First-principles data

| Compound | Symmetry | System | Functional | Remark | Computed band gap [eV] |
|---|---|---|---|---|---|
| tetragonal Cd2SSn2Te3 | P4/mmm, tetragonal | at the lattice parameters of Pb2Sn2STe3 | hybrid DFT (HSE06) | - | 0.00 |
| triclinic HLi2S4Sb | P1, triclinic | - | hybrid DFT (HSE06) | - | 3.15 |
| monoclinic Cu2P2O7 (copper(II) diphosphate) | P21/c, monoclinic | - | CAM-B3LYP | - | 6.84 |
| rhombohedral La2MgO6Ti | R-3, rhombohedral | - | GW (G0W0 from HSE06) | - | 5.77 |
| orthorhombic Be2Cd3Se4Te | Imm2, orthorhombic | - | evGW0@PBEsol | - | 1.56 |
| rhombohedral FeS6Sc3 | R-3, rhombohedral | spin-restricted | DFT (PBEsol) | - | 0.00 |
| triclinic C5H5N3Te | P-1, triclinic | - | r²SCAN+D3(BJ) | - | 1.35 |
| hexagonal HLaS | P-6m2, hexagonal | at a pressure of 6 GPa | WC | - | 1.84 |
| orthorhombic Cu2Se2SiTe | Imm2, orthorhombic | - | hybrid DFT (HSE06) | - | 0.99 |
| orthorhombic FeLiMgO3 | Imm2, orthorhombic | - | DFT (PBEsol) | doubtful: it relaxed to a cell whose proportions differ from the given one's by over 8% | 0.42 |
| tetragonal MgIn2Te4 (magnesium indium telluride) | I422, tetragonal | at a pressure of 4 GPa | DFT (r2SCAN) | - | 0.00 |
| TiFe3Cd2 | P4/mmm | on the lattice of TiFe3Al2 | PBEsol+DMFT | - | 0.00 |